Simulation summary

α-K3NiO2, neutral H interstitial (H_i), 24-site supercell, all Δμ = 0 relative to the elemental phases
functional: HSE06
remark: doubtful: it includes the strain energy of another functional's geometry
E_form: 0.29 eV

cubic MgYCu2 (space group Fm-3m), Sc replacing Y (ScY), 1 out of 8
functional: r²SCAN
substitutional energy: -0.06 eV

monoclinic In2Al2As3Sb (space group Cm)
functional: PBEsol
average volume per atom: 26.7 Å³ per atom

tetragonal Sr3Ta2O7 (space group I4/mmm), neutral Ta monovacancy (VTa), 24 atoms per supercell
functional: r²SCAN
average outward breathing displacement of the defect's nearest neighbours: 0.148 Å
max. displacement of host atoms: 0.539 Å

cubic Sr2AuSb (space group Fm-3m), neutral Au monovacancy (VAu), 32-site supercell, all Δμ = 0 relative to the elemental phases
functional: SevenNet-l3i5 (machine-learned potential)
E_form: 0.79 eV

monoclinic Pb5SSe2Te2 (space group C2/m)
functional: HSE06
remark: doubtful
CBM effective mass: 0.17 mₑ

α-germanium telluride (space group R3m), vanadium replacing Ge, 1 out of 16
functional: r²SCAN
remark: doubtful
substitutional energy: -0.55 eV

cubic RuRh3 (space group Pm-3m), (3 1 1) facet, 9.1-Å-thick slab
functional: r²SCAN+SOC
calculated E_gap: 0.00 eV

hexagonal Ti4AlAsN2 (space group P-6m2), neutral Al antisite on the Ti site (AlTi) (site 1 of 2), 32 atoms per supercell
functional: r²SCAN
density of states N(E) averaged over approximately E_F ± 0.4 eV: 0.419 states/eV per atom

orthorhombic Ru2Si (space group Pnma)
functional: MGGAC
density of states N(E) averaged over approximately E_F ± 0.4 eV: 0.732 states/eV per atom

BiSbAs2 (space group Pm), Sn substituting for As (next to 2 Bi and 4 Sb), 1 in 16
functional: r²SCAN
lattice parameter a: 4.533 Å
unit-cell parameter b: 4.114 Å
lattice parameter c: 6.158 Å
average distance from the impurity site to the 6 nearest atoms: 3.119 Å
lattice volume change on a per-atom basis: 1.887 %

monoclinic Sr2FeNbO6 (strontium iron niobate) (space group P2_1/c)
functional: PET-OMat-S (machine-learned potential)
remark: not the ground state; doubtful
lowest zone-centre optic mode frequency (negative when imaginary): 22.56 cm⁻¹

trigonal Au3Ag2In4 (space group P3m1)
functional: PBEsol
remark: doubtful
density of states N(E) averaged over approximately E_F ± 0.2 eV: 0.344 states/eV per atom

monoclinic In3Ga3PAs5 (space group Cm), Si replacing Ga (SiGa) (site 2 of 3), 1 out of 9
functional: PBEsol
remark: doubtful
substitutional energy: 0.88 eV

orthorhombic Al2NP (space group Pmc2_1), (1 1 0) facet, 12.0-Å-thick slab
functional: HSE06
E_vac − E_CBM: 3.38 eV

cubic Nb3Cr3C (space group Fd-3m)
functional: vdW-DF3-opt2
remark: doubtful: the average over energy may be far from the value at the Fermi level itself, and can even change the other way
density of states N(E) averaged over approximately E_F ± 0.4 eV: 0.822 states/eV per atom